Calculated properties

1. rutile SnO2, substitutional cobalt on the tin site, charge +1, spin 1, about C2v symmetry, nucleus: Sn with 6 O at 2.05 to 2.11 Å, 3.7 Å from the atom with the most spin, mean of 4 alike: r2SCAN on HSE06 geometries (remark: the ground state is unsure) net unpaired spin inside the atomic Voronoi polyhedron -0.001 electrons
2. the gas-phase protolysis HfCl4 + CH3CH2OH → Hf(CH3CH2O)Cl3 + HCl: transition-state theory with Eckart tunneling on CCSD(T)//ωB97X-D3(BJ) (remark: the same calculation in ωB97M-V missed its lab check on rates; its basis overbinds saddles with such heavy atoms, so the barrier is probably too low) log10 of the bimolecular rate constant in cm³/(molecule·s) at 100 °C (high-pressure limit) -13.3, log10 of the bimolecular rate constant in cm³/(molecule·s) at 200 °C (high-pressure limit) -13.5, log10 of the bimolecular rate constant in cm³/(molecule·s) at 300 °C (high-pressure limit) -13.6, log10 of the bimolecular rate constant in cm³/(molecule·s) at 400 °C (high-pressure limit) -13.6
3. gas-phase ligand-exchange reaction SiHI2CH2CH3 + Zn(C2H5)2 → SiI2(CH2CH3)2 + ZnH(C2H5): transition-state theory with Eckart tunneling on PBE0-D3(BJ)//ωB97X-D3(BJ) (remark: not checked against measurements) log10 of the bimolecular rate constant in cm³/(molecule·s) at 100 °C (high-pressure limit) -29.9, log10 of the bimolecular rate constant in cm³/(molecule·s) at 200 °C (high-pressure limit) -27.1, log10 of the bimolecular rate constant in cm³/(molecule·s) at 300 °C (high-pressure limit) -25.2, log10 of the bimolecular rate constant in cm³/(molecule·s) at 400 °C (high-pressure limit) -23.9
4. AlH(CH3) adsorbed on Al/Ni-terminated NiAl(110) precovered with 7.5 CH3 per nm², 0.94 nm² cell: rev-vdW-DF2 (remark: this method missed its lab check on clean surfaces; the layer rearranges into a lower form than its reference) ΔE_f vs. Al(s) and CH4(g) -0.27 eV, adsorption energy relative to that on the clean surface (positive = destabilized) 0.22 eV
5. zinc-blende Si0.5Ge0.5 (F-43m), vacancy–boron defect pair (V(Si)–B(Si)), ordered-alloy cell, N↑ − N↓ equivalent to 2 μB with defect charge -1 and 1 μB with defect charge -2: DD-r2SCAN (remark: the spin is unsure; the pair isn't bound at some charges; such values missed their lab check) full width at half maximum of the emission band at 0 K for electron capture at charge -1 0.09 eV, photoluminescence linewidth at 0 K for recombination of a valence-band hole with the defect in charge state -2 0.09 eV
6. F on S's site in free-standing monolayer MoSSe (Janus 2H): dielectric-dependent range-separated hybrid r2SCAN charge state with the lowest formation energy at midgap E_F 1 e, most positive thermodynamically stable charge 1 e, lowest thermodynamically stable charge state -1 e
7. the reaction IrO(MeCp)* → IrO* + (MeCp)* on Ir(100): r2SCAN+rVV10//rev-vdW-DF2 (remark: the same calculation in rev-vdW-DF2 missed its lab check; an adsorbate's ring lies on the surface, and has nearly left its metal) energy barrier for the surface reaction from the adsorbed initial state 0.15 eV
8. gaseous GaMe2(GeH3), name: (germyl)dimethylgallium: G0W0@ωB97X-D3(BJ)//ωB97X-D3(BJ) (remark: not checked against measurements) ionisation energy of occupied level 8, counted from the highest, degenerate levels grouped 25.7 eV